Computed values

[r2SCAN+rVV10] a free-standing (101) film of 6 cation layers cut from tetragonal (P42/nmc) Hf0.5Zr0.5O2, indexed on a 3.6 × 3.6 × 5.2 Å cell, Hf and Zr in alternate planes, with 2 H2O taken up on each face, doped with 1 La for Hf and 1 interstitial H per 45 Å² cell, dopants in the second cation layer at the face with the higher vacuum level before doping (remark: not checked against measurements; sensitive to the arrangement of H): vacuum-level offset relative to its undoped value (high-E_vac face minus low-E_vac face, labelled prior to doping) = -0.35 eV